| Formula | Symmetry | Case | Functional | Result |
|---|---|---|---|---|
| rhombohedral indium monoselenide | - | lead-for-indium substitution (site 2 of 2), substituted fraction x = 1/14 | PBE+D3(BJ) | a-axis lattice constant 4.062 Å; c-axis length 24.94 Å; average of the 4 shortest interatomic distances from the doping site 2.881 Å; relative change in volume per atom 1.347 % |
| Pd3Au2CuSn6 | P-3m1 | - | DFT (PBE) | a-axis lattice constant 4.191 Å; c-axis length 16.86 Å |